The (001) surface plane of rock-salt ClCs (6.9 Å film) was studied in DFT-PBEsol, where its ionization potential (IP) equals 5.8 eV. In the lab, ClCs (Pm-3m) shows an ionisation energy of 7.71 eV (photoelectric threshold).
Within r2SCAN+rVV10, a sheet of 2H-S$_2$Sn (4 layers) is found to have an ionization potential (IP) of 7.1 eV. In experiments on S2Sn (P-3m1), the ionisation energy is 6.44 eV (single crystal, 300 K, slight surface contamination, possible band bending, XPS).
Within rSCAN, the (11-20) surface plane of C$_2$SiZr [R3m] (9.9 Å film) is found to have an ionization potential (IP) of 3.7 eV.
The (100) surface plane of AlInO$_3$ [C2/m] (6.3 Å film) was studied in PBE0@PBE, where its ionization potential (IP) equals 8.3 eV.